DFT results

* Ir (space group Fm-3m), O-O pair (O off-centre on a vacant Ir site), 108-site supercell, 2.41 Å apart, on lattice sites 2.72 Å apart, sharing no host neighbours, one O beside 2 Ir, one O beside 3 Ir: r2SCAN off-center displacement of O (lower of 2 different values) 1.21 angstrom, largest of the 2 distinct O off-site displacements 1.45 angstrom